DFT results

Formula  Space group  Case  Theory  Remark  Result
rhombohedral Mn2NiPdSb2  R3m, No. 160  vanadium on the Mn site (4-fold site), 25% V doping, in-plane biaxial strain of +2%, (0001) orientation (pseudocubic {111})  GGA-PBEsol  -  average DOS within approximately ±0.4 eV of the Fermi level 0.472 states/eV per atom; spin polarization near EF 71.52 %; total spin magnetic moment of the cell 14 Bohr magnetons; maximum local spin moment 3.798 Bohr magnetons
monoclinic Ge2PdZr2  C2/m, No. 12  neutral Zr vacancy (VZr) (15-fold site), 30 atoms/cell  r2SCAN meta-GGA  -  mean outward displacement of first-shell atoms from the defect site -0.019 Å; maximum displacement of a host atom from its unrelaxed position 0.127 Å
monoclinic As2SSc6  C2/m, No. 12  (110)-oriented surface, 10.6 Å slab  HSE06 hybrid DFT  doubtful: it includes the strain energy of another functional's geometry  E_surf 1.49 J/m²
monoclinic O6Sc3Zr  P21/m, No. 11  -  MACE-MPA-0 (machine-learned potential)  -  formation energy -3.51 eV/atom
MoMn2Ga  P4/mmm  -  GGA-PBEsol  without LO-TO splitting  ω_max(Γ) 271 cm-1
orthorhombic CMoW  Pca21, No. 29  (100)-oriented surface, 12.1 Å slab  GGA-PBEsol  -  average DOS within approximately ±0.2 eV of the Fermi level 0.593 states/eV per atom
Sc2Ge  P4/nmm  -  GGA-PBEsol  -  average DOS within approximately ±0.4 eV of the Fermi level 0.921 states/eV per atom
tetragonal Ag4Sc  I4/m, No. 87  (110)-oriented surface, 4.6 Å slab  AM05  doubtful: it includes the strain energy of another functional's geometry  E_surf 1.40 J/m²
hexagonal Al6FeGa2  P-62m, No. 189  -  GGA-PBEsol  -  C13 60.77 GPa; C33 115.8 GPa; C44 44.79 GPa; maximum local spin moment 0.442 Bohr magnetons; isotropic Poisson ratio (VRH) 0.277; longitudinal wave velocity of the polycrystalline aggregate 6.012 km s⁻¹
trigonal Cl6Cs2IrNa  P-3m1, No. 164  Se on the Cl site (SeCl), sublattice concentration 1/18  HISS  -  calculated electronic gap between occupied and empty levels 1.966 eV; total spin magnetic moment of the cell 1 Bohr magnetons; maximum local spin moment 0.487 Bohr magnetons
La3N6Ta2  -  (101)-oriented film, slab thickness of about 12 Å  GGA-PBEsol  -  cell length a 4.047 Å; unit cell dimension b 20.36 Å; avg. NN distance rNN 2.114 Å; separation of the outermost nuclei along the surface normal 11.40 Å
tetragonal GeTeU  I4/mmm, No. 139  Nb on the U site (NbU), x_Nb = 25%  HSE06 hybrid DFT  -  total spin magnetic moment of the cell 6.985 Bohr magnetons; maximum local spin moment 2.394 Bohr magnetons
tetragonal Au2NiSc3  P4/mmm, No. 123  Pt on the Ni site (PtNi), sublattice concentration 1/4  PET-OMat-S (machine-learned potential)  -  energy of substitution -1.50 eV
YZnIn6  P4/mmm  Pb substituting for In (site 1 of 2), 1 in 24  GGA-PBEsol  -  energy of substitution 0.12 eV
trigonal IrPdRh  P-3m1, No. 164  neutral Ir-on-Pd antisite defect (IrPd), 54 atoms/cell  r2SCAN meta-GGA  -  mean outward displacement of first-shell atoms from the defect site -0.018 Å; maximum displacement of a host atom from its unrelaxed position 0.029 Å
orthorhombic Cd2Hg2SSe3  Amm2, No. 38  -  Stillinger-Weber (force field)  -  shear sound speed (polycrystalline) 1.959 km s⁻¹; θD from the mean sound velocity 216.7 K